DFT results

* Si(100)(2×1) with 0.5 ML OH and 0.5 ML H paired on each dimer, with OH confined to one side of the row, surface O atom (bonded to 2 Si; accepting an H bond from O; 0.9 Å below the adsorbate-free surface's top heavy atom) beside reacted XeF2 (split into Xe (with no bond to the surface) and 2 × F (on Si)), at a coverage of 0.85/nm²: r2SCAN ΔSCF on r2SCAN+rVV10 geometries (remark: its lab check passed, but had no case like this; other products may be lower) O 1s binding energy (referenced to the vacuum level of the adsorbate-free surface, calibrated to one measured line) 535.95 eV
* hydroxylated (1̄11) surface of monoclinic HfO₂ with 2.3 terminal and 2.3 bridging OH groups per nm², O atom (in C9H21O3Ti; bonded to C and Ti, and to Hf of the surface; one of 2 alike) of the adsorbed product of the step O-H* + Ti(OiPr)4 → O-Ti(OiPr)3* + iPrOH, at a coverage of 0.76/nm²: HSE06 ΔSCF on r2SCAN+rVV10 geometries (remark: its lab check passed, but had no case like this; the product may have lower forms) O 1s binding energy (referenced to the vacuum level of the adsorbate-free surface, calibrated to one measured line) 536.48 eV, E_B(O 1s) − E_B(substrate O 1s) 1.29 eV
* fully oxygen-covered TiN(111), with the O adatoms extending the N sublattice and a third of them carrying H, O atom (bonded to N, and to Ti of the surface) of intact adsorbed NO, at a coverage of 1.08/nm²: r2SCAN ΔSCF on r2SCAN+rVV10 geometries (remark: its lab check passed, but had no case like this; an idealized termination; a bond of the surface opens) binding energy E_b of the oxygen 1s level with respect to the Fermi energy after calibration to one experimental line 530.91 eV
* bare anatase-phase TiO₂ (101) substrate, surface O atom (bonded to 3 Ti; 1.4 Å below the surface's top heavy atom; one of 6 alike): HSE06 ΔSCF on r2SCAN+rVV10 geometries O 1s binding energy (referenced to the vacuum level, calibrated to one measured line) 535.72 eV, E_B(O 1s) − E_B(substrate O 1s) 0.07 eV
* α-cristobalite SiO₂(101) surface with 4.9 single silanol groups per nm², surface O atom (bonded to Si, and to Si of the adsorbate; 0.3 Å below the adsorbate-free surface's top heavy atom) beside the adsorbed product of the step O-SiMe3* + O3 → O-SiMe2(CH2-OOOH)* (earlier: SiMe3(NMe2) binds at O-H and loses NMe2 as HNMe2), at a coverage of 0.61/nm²: r2SCAN ΔSCF on r2SCAN+rVV10 geometries (remark: its lab check passed, but had no case like this; the product may have lower forms) O 1s binding energy (referenced to the vacuum level of the adsorbate-free surface, calibrated to one measured line) 537.61 eV, E_B(O 1s) − E_B(substrate O 1s) -0.36 eV, initial-state component of the O 1s binding energy shift with respect to the substrate line -0.21 eV, final-state component of the O 1s CLS (referenced to the substrate line) -0.15 eV
* Mo(110), with half a layer of O in threefold hollows (2×1), surface O atom (bonded to 3 Mo, and to Al of the adsorbate; 0.2 Å above the adsorbate-free surface's top heavy atom; one of 2 alike) beside reacted AlCl3 (split into AlCl2 (on O) and Cl (on Mo)), coverage 0.89 per nm²: RPBE ΔSCF on r2SCAN+rVV10 geometries (remark: its lab check passed, but had no case like this; other products may be lower) binding energy E_b of the oxygen 1s level with respect to the Fermi energy after calibration to one experimental line 530.96 eV
* clean amorphous InGaZnO₄, surface O atom (bonded to Ga and In, and to Cl of the adsorbate; 0.1 Å above the adsorbate-free surface's top heavy atom) beside reacted ClF3 (split into ClF2 (on In and O) and F (on Zn)), at a coverage of 0.86/nm²: r2SCAN ΔSCF on r2SCAN+rVV10 geometries (remark: its lab check passed, but had no case like this; one small patch, and a learned potential made the glass; other products may be lower; less sure, as electrons probably drifted into a level that the hole pulls down) O 1s binding energy (referenced to the vacuum level of the adsorbate-free surface, calibrated to one measured line) 539.84 eV, E_B(O 1s) − E_B(substrate O 1s) 3.80 eV, final-state component of the O 1s CLS (referenced to the substrate line) 0.58 eV
* Ru(0001)-p(2×2)-O (θ = 1/4, hcp sites), O atom (in C7H5O2Ru; bonded to C, and to Ru of the surface; one of 2 alike) of reacted RuCpEt(CO)2 (split into C7H5O2Ru (on Ru) and C2H5 (on Ru)), at a coverage of 0.99/nm²: r2SCAN ΔSCF on r2SCAN+rVV10 geometries (remark: its lab check passed, but had no case like this; other products may be lower) binding energy E_b of the oxygen 1s level with respect to the Fermi energy after calibration to one experimental line 531.13 eV
* α-Al₂O₃ (0001) (hydroxylated, bridging OH: 15.3 nm⁻²), surface O atom (bonded to H and 2 Al, and to Hf of the adsorbate; donating 2 H bonds to O; level with the adsorbate-free surface's top heavy atom; one of 3 alike) beside intact adsorbed Hf(OMe)4, at a coverage of 0.73/nm²: r2SCAN ΔSCF on r2SCAN+rVV10 geometries (remark: its lab check passed, but had no case like this) O 1s binding energy (referenced to the vacuum level of the adsorbate-free surface, calibrated to one measured line) 535.78 eV, E_B(O 1s) − E_B(substrate O 1s) 1.54 eV, initial-state component of the O 1s binding energy shift with respect to the substrate line 1.03 eV, final-state component of the O 1s CLS (referenced to the substrate line) 0.51 eV
* bare W(110), O atom (in OH; bonded to H, and to 2 W of the surface) of reacted MeSO3H (split into CH3O2S (on W) and OH (on W)), coverage 0.88 per nm²: PBEsol ΔSCF on r2SCAN+rVV10 geometries (remark: its lab check passed, but had no case like this; other products may be lower) binding energy E_b of the oxygen 1s level with respect to the Fermi energy after calibration to one experimental line 531.65 eV
* ZrO₂(1̄11) (monoclinic, hydroxylated, bridging OH at 4.5 nm⁻²), O atom (in C6H18N3O3Zr; bonded to C and O) of the adsorbed product of the step O-Zr(NMe2)3* + O3 → O-Zr(NMe2)2(NMeCH2-OOOH)* (earlier: Zr(NMe2)4 binds at O-H and loses NMe2 as HNMe2), at a coverage of 0.75/nm²: HSE06 ΔSCF on r2SCAN+rVV10 geometries (remark: its lab check passed, but had no case like this; the product may have lower forms; less sure, as electrons probably drifted into a level that the hole pulls down) O 1s binding energy (referenced to the vacuum level of the adsorbate-free surface, calibrated to one measured line) 538.46 eV, E_B(O 1s) − E_B(substrate O 1s) 3.83 eV
* clean Ir(111) surface, O atom (bonded to C, and to Ir of the surface) of intact adsorbed EtCOOH, at a coverage of 0.98/nm²: PBEsol ΔSCF on r2SCAN+rVV10 geometries (remark: its lab check passed, but had no case like this) binding energy E_b of the oxygen 1s level with respect to the Fermi energy after calibration to one experimental line 532.14 eV
* GaAs(110), with one OH on each top Ga and one H on each top As, surface O atom (bonded to Ga, and to Mo of the adsorbate; 0.1 Å below the adsorbate-free surface's top heavy atom) beside the adsorbed product of the step O-H* + MoO2Cl2 → O-MoO2Cl* + HCl, coverage 0.74 per nm²: r2SCAN ΔSCF on r2SCAN+rVV10 geometries (remark: its lab check passed, but had no case like this; the surface is metastable, as it has a lower form; the product may have lower forms) O 1s binding energy (referenced to the vacuum level of the adsorbate-free surface, calibrated to one measured line) 536.05 eV
* amorphous SiO₂ with an amorphous HfO₂ overlayer (model #2), mean line of the regular O atoms inside the amorphous HfO2 in a stack: PBEsol ΔSCF on HSE06 geometries (remark: one small model of the interface) binding energy (BE) of oxygen 1s electrons referred to the top of the valence band of amorphous HfO₂, calibrated using one measured line 528.66 eV
* hydroxyl-covered wurtzite-type ZnO(0001) bearing 5.6 bridge-bonded OH groups per square nanometer, surface O atom (bonded to H and Zn; accepting an H bond from O; 0.6 Å above the adsorbate-free surface's top heavy atom) beside the adsorbed product of the step O-H* + HfCl4 → O-HfCl3* + HCl, at a coverage of 0.92/nm²: PBEsol ΔSCF on r2SCAN+rVV10 geometries (remark: its lab check passed, but had no case like this; the slab has an unscreened polarization field; the slab's own field lowers the top's lines by roughly 0.2 eV against the substrate's; the product may have lower forms) O 1s binding energy (referenced to the vacuum level of the adsorbate-free surface, calibrated to one measured line) 534.10 eV, E_B(O 1s) − E_B(substrate O 1s) 0.57 eV
* Mo(110)/m-HfO₂(010)/Mo(110) MIM structure with 5.6 added oxygen atoms per nm², O atom (bonded to 1 Hf at 2.08 Å and 3 Mo at 2.11 to 2.34 Å; 1.4 Å outside the electrode's outer plane) in a stack: PBEsol ΔSCF on r2SCAN geometries (remark: atoms' shifts narrowly missed their lab check; one small model of the interface; the oxide's binding energies are probably too high) binding energy of the oxygen 1s core level from the Fermi energy, calibrated using one experimental line 531.10 eV
* bare RuAl (110) substrate, O atom (bonded to H and C, and to Ru of the surface) of intact adsorbed MeOH, at a coverage of 1.00/nm²: r2SCAN ΔSCF on r2SCAN+rVV10 geometries (remark: its lab check passed, but had no case like this) binding energy E_b of the oxygen 1s level with respect to the Fermi energy after calibration to one experimental line 533.38 eV